Computed values

- a 5-atom Fe cluster on bare wurtzite ZnO(10-10), lowest flat-lying form: r²SCAN+rVV10 d_min(Fe-Fe) in the cluster 2.25 Å, distance to the nearest surface O atom 1.88 Å, total Bader charge of the cluster 1.52 e, sum of the Hirshfeld spin moments of the cluster atoms 16.8 μB, E_adh, frozen free-cluster reference (positive = bound) 8.66 eV